Computed values

crystal & space group & method & result \\
\hline
CuAsOSe & P21, #4 & r2SCAN meta-GGA & centroid of the Cu-projected phonon DOS 109 cm⁻¹; centroid of the As-projected phonon DOS 199 cm⁻¹; centroid of the O-projected phonon DOS 414 cm⁻¹; centroid of the Se-projected phonon DOS 142 cm⁻¹ \\
LiZn(CO3)(OH) & Pmn21 & r2SCAN meta-GGA & centroid of the Li-projected phonon DOS 409 cm⁻¹; centroid of the Zn-projected phonon DOS 177 cm⁻¹; centroid of the H-projected phonon DOS 1716 cm⁻¹; centroid of the C-projected phonon DOS 1012 cm⁻¹; centroid of the O-projected phonon DOS 496 cm⁻¹ \\
C2H10N2O12S4Zn3 & C2/c, #15 & r²SCAN+rVV10 & centroid of the N-projected phonon DOS 716 cm⁻¹; centroid of the H-projected phonon DOS 1766 cm⁻¹; centroid of the Zn-projected phonon DOS 173 cm⁻¹; centroid of the C-projected phonon DOS 831 cm⁻¹; centroid of the S-projected phonon DOS 496 cm⁻¹; centroid of the O-projected phonon DOS 454 cm⁻¹ \\
β-YAl3 & R-3m & r2SCAN meta-GGA & centroid of the Y-projected phonon DOS 161 cm⁻¹; centroid of the Al-projected phonon DOS 238 cm⁻¹ \\
Sr3ZnPdO6 & R-3c & r2SCAN meta-GGA & centroid of the Sr-projected phonon DOS 148 cm⁻¹; centroid of the Zn-projected phonon DOS 152 cm⁻¹; centroid of the Pd-projected phonon DOS 273 cm⁻¹; centroid of the O-projected phonon DOS 383 cm⁻¹ \\
TaNbO5 & Cc, #9 & r2SCAN meta-GGA & centroid of the Ta-projected phonon DOS 172 cm⁻¹; centroid of the Nb-projected phonon DOS 264 cm⁻¹; centroid of the O-projected phonon DOS 437 cm⁻¹ \\
LaIrGe & I41md & r2SCAN meta-GGA & centroid of the La-projected phonon DOS 91 cm⁻¹; centroid of the Ir-projected phonon DOS 94 cm⁻¹; centroid of the Ge-projected phonon DOS 179 cm⁻¹ \\
ThIrGa & P-62m, #189 & r2SCAN meta-GGA & centroid of the Th-projected phonon DOS 94 cm⁻¹; centroid of the Ir-projected phonon DOS 91 cm⁻¹; centroid of the Ga-projected phonon DOS 151 cm⁻¹ \\
LaCoC2 & Cc, #9 & r2SCAN meta-GGA & average phonon wavenumber 386 cm⁻¹; Debye temperature from the mean lattice vibrational frequency 740 K; largest phonon band gap 749 cm⁻¹; zero-point energy 71.8 meV atom⁻¹; specific isochoric heat capacity c_v at T = 298 K 0.340 J g⁻¹ K⁻¹ \\
AgMgF3 & Pnma, #62 & r2SCAN meta-GGA & centroid of the Ag-projected phonon DOS 82 cm⁻¹; centroid of the Mg-projected phonon DOS 349 cm⁻¹; centroid of the F-projected phonon DOS 269 cm⁻¹ \\
Ca3Ta2O8 & Cmce, #64 & r2SCAN meta-GGA & centroid of the Ca-projected phonon DOS 228 cm⁻¹; centroid of the Ta-projected phonon DOS 183 cm⁻¹; centroid of the O-projected phonon DOS 434 cm⁻¹ \\
IrF4 & Fdd2, #43 & r2SCAN meta-GGA & centroid of the Ir-projected phonon DOS 186 cm⁻¹; centroid of the F-projected phonon DOS 346 cm⁻¹ \\
In3TeSe3 & R-3, #148 & r²SCAN+rVV10 & average phonon wavenumber 116 cm⁻¹; Debye temperature from the mean lattice vibrational frequency 223 K; largest phonon band gap 34 cm⁻¹; zero-point energy 21.6 meV atom⁻¹; specific isochoric heat capacity c_v at T = 298 K 0.238 J g⁻¹ K⁻¹ \\
YbOCl & R-3m, #166 & r²SCAN+rVV10 & centroid of the Yb-projected phonon DOS 137 cm⁻¹; centroid of the O-projected phonon DOS 436 cm⁻¹; centroid of the Cl-projected phonon DOS 192 cm⁻¹ \\
Sr5Bi2Te2S6 & P-3m1, #164 & r²SCAN+rVV10 & centroid of the Sr-projected phonon DOS 122 cm⁻¹; centroid of the Bi-projected phonon DOS 74 cm⁻¹; centroid of the Te-projected phonon DOS 100 cm⁻¹; centroid of the S-projected phonon DOS 195 cm⁻¹ \\
Zr3GeO8 & I-42m, #121 & r2SCAN meta-GGA & centroid of the Zr-projected phonon DOS 224 cm⁻¹; centroid of the Ge-projected phonon DOS 293 cm⁻¹; centroid of the O-projected phonon DOS 468 cm⁻¹ \\